{"formula": "AlSb", "sg": "F-43m", "case": "30° Shockley partial, Burgers vector 1/6⟨112⟩, line along ⟨110⟩, glide plane (111), core structure: glide set, with its core atoms paired along the line, dipole array with cores 21 Å apart", "xc": "r²SCAN", "remark": "not checked against measurements", "minimum Al-Sb bond length at the Al core [Å]": 2.63, "largest Al–Sb bond distance at the Al core [Å]": 2.77, "homonuclear Al-Al bond length, Al core [Å]": 2.62}